DFT results

| Crystal | Space group | System | Theory | Remark | Surface energy [J/m^2] |
|---|---|---|---|---|---|
| (0 0 1)-oriented WTiO4 surface | P2/c, #13 | 7.3 Å film | MACE-MPA-0 (machine-learned potential) | - | 0.98 |
| (11-20)-oriented CuPt-ordered InGaAs2 surface | R3m, #160 | 8.3 Å film | DFT (PBEsol) | - | 0.55 |
| InGaN2 | Pmc21 | (010) surface, 17.5 Å film | DFT (PBE) | doubtful: it includes the strain energy of another functional's geometry | 1.46 |
| TiAgAl2 | P4/mmm | (110) surface, 8.1 Å film | DFT (PBEsol) | - | 1.52 |
| Ga5P2As3 | R3m | (11-20) surface, 4.0 Å film | PBE+D3 | doubtful: it includes the strain energy of another functional's geometry | 0.68 |
| (1 1 0)-oriented Na3Pb2 surface | C2/m, #12 | 15.2 Å film | DFT (PBE) | doubtful: it includes the strain energy of another functional's geometry | 0.30 |
| (0 1 0)-oriented YScN2 surface | C2/m, #12 | 8.3 Å film | RPBE | doubtful: it includes the strain energy of another functional's geometry | 2.28 |
| (0 0 1)-oriented BiPO4 surface | Cmcm, #63 | 14.4 Å film | DFT-LDA | doubtful: it includes the strain energy of another functional's geometry | 0.48 |
| MgZnF4 | P-421m | (100) surface, 7.1 Å film | SevenNet-l3i5 (machine-learned potential) | - | 0.53 |
| (11-20)-oriented Hg5Se2Te3 surface | R3m, #160 | 9.2 Å film | PBEsol+D3(BJ) | doubtful: it includes the strain energy of another functional's geometry | 0.36 |
| (1 0 0)-oriented SrNi2Ge2 surface | I4/mmm, #139 | 6.3 Å film | DFT (PBE) | - | 0.99 |
| (11-20)-oriented In2Ga2AlP5 surface | R3m, #160 | 6.0 Å film | PET-OMat-S (machine-learned potential) | - | 0.69 |
| Si2N2O | Cmc21 | (110) surface, 18.9 Å film | SCAN | doubtful: it includes the strain energy of another functional's geometry | 2.02 |
| Al2CS | R3m | (11-20) surface, 3.4 Å film | DFT (PBEsol) | - | 0.79 |
| (11-20)-oriented TiMoN2 surface | P-6m2, #187 | 8.6 Å film | DFT (PBE) | - | 2.54 |
| (0 1 0)-oriented ScGaN2 surface | Pmmn, #59 | 9.0 Å film | revTPSS | doubtful: it includes the strain energy of another functional's geometry | 1.06 |